Computed values

We ran DFT (r2SCAN) on the (010) surface plane of AgMg<sub>3</sub>Al<sub>4</sub>(HPO<sub>4</sub>)<sub>4</sub>(PO<sub>4</sub>)<sub>4</sub>·8H<sub>2</sub>O (space group P1) (remark: may be polar) and found that its surface energy per unit area is 0.68 J m⁻². When the (001) surface of Sc4CSb2 (space group I4/mmm) is calculated with r²SCAN+rVV10, the surface energy per unit area is 0.75 J m⁻². When the (105) surface plane of Ta<sub>2</sub>Mo<sub>3</sub> (space group I4/mmm) is calculated with DFT (r2SCAN), the surface energy per unit area is 2.99 J m⁻². We ran DFT (r2SCAN) on the (10-2) surface plane of LaBi<sub>3</sub>Te<sub>6</sub> (space group P2<sub>1</sub>/m) and found that its surface energy per unit area is 0.22 J m⁻².